Simulation summary

antimony(V) sulfide (P21212) by DD-RSH-CAM with spin-orbit coupling -> calculated difference between the lowest direct and fundamental band gaps (E_dir − Eg) in DD-RSH-CAM 0.29 eV
Na4NiO3 (Cc) by r²SCAN+U -> compression modulus 52 GPa
MgMo2O5 (Cmcm) by r²SCAN+U -> net magnetization 0.00 μB/atom
molybdenum trifluoride (Pm-3m) by r²SCAN+U -> largest local moment 1.74 μ_B, saturation magnetization 0.00 T, energy gain of the FM state over the most stable alternative spin configuration -91 meV per magnetic atom [experiment: MoF3 (distorted ReO3 type, R-3c): ordered moment 3 μB (for Mo)]
Sc2SnN (P63/mmc) by GGA-PBEsol -> phonon contribution to the resistivity at T = 300 K along the best-conducting axis 10.26 μΩ cm, maximum-to-minimum directional resistivity ratio 4.51, phonon-limited electrical resistivity at 77 K from the Ziman formula 1.37 μΩ cm, relative temperature coefficient of the electron-phonon resistivity, d(ln ρ)/dT, at 300 K 0.417 % per K, Drude relaxation time at 300 K 21.9 fs, Drude plasma frequency ωp from PBEsol 4.01 eV
Ba2LaHg2Zn (P4/mmm) by r²SCAN -> net magnetization 0.00 μB/atom
KNaTlBi (P4/nmm) by r²SCAN -> crystallographic density Dx 6.08 g cm⁻³, cohesive energy of the solid 1.98 eV/atom
CuPdAl2O4 (R-3m) by r²SCAN, for the best-conducting or the mean polarisation (remark: above a zero of ε1 at 1.52 eV that is too damped to count) -> energy of the first plasmon for the polarisation of highest conductivity or averaged over polarisations 5.44 eV
LiBiSe2 (Fd-3m) by HSE06 with spin-orbit coupling where it matters, at 300 K -> m*_DOS,e (HSE06) 0.76 mₑ
vanadium dioxide (P21/c) by r²SCAN -> largest local moment 1.03 μ_B, saturation magnetization 0.40 T, absolute DOS spin polarization at EF 100 %, energy gain of the FM state over the most stable alternative spin configuration 26 meV per magnetic atom
FeIr5 (Cmmm) by phonons alone in PBEsol, with the spins held in order, at 300 K -> mean free path of conduction electrons at 300 K limited by lattice vibrations alone 5.2 nm, ρph(300 K) 18.10 μΩ cm
Sr2AlSn3 (R3m) by isotropic Eliashberg theory in r²SCAN -> superconducting Tc within the isotropic approximation to Eliashberg theory 0.0 K
Sr2SnO4 (P-62m), (22-41) surface by r²SCAN (remark: may be polar) -> surface energy σ 1.19 J/m²
La2CrO6 (C2/c) by r²SCAN+U -> shear modulus μ 37 GPa, Young's modulus of elasticity 101 GPa
CaHg2Sb2 (I41/amd), temperature: 300 by Boltzmann equation in PET-MAD, on a structure that the potential relaxed and DFT didn't -> coherence (tunnelling) conductivity normalised to total κL at 300 K (BTE, MLIP force constants) 27.00 %, Γ_4ph/Γ_total of heat-carrying modes (300 K, BTE, ML potential) 28.5 %, phonon mean free path at 50% cumulative lattice thermal conductivity at 300 K (BTE, machine-learning potential) 2.3 nm, a-axis lattice thermal conductivity at 300 K (BTE, machine-learned potential) 0.52 W m⁻¹ K⁻¹, phononic thermal conductivity κph parallel to the crystallographic b axis at 300 K from the BTE with a machine learning potential (MLP) 0.52 W m⁻¹ K⁻¹, phonon thermal conductivity along the c axis at 300 K from the BTE with an ML potential 0.29 W m⁻¹ K⁻¹
SiB6As (P-1) by r²SCAN+rVV10 -> shear modulus μ 130 GPa, Young's modulus of elasticity 307 GPa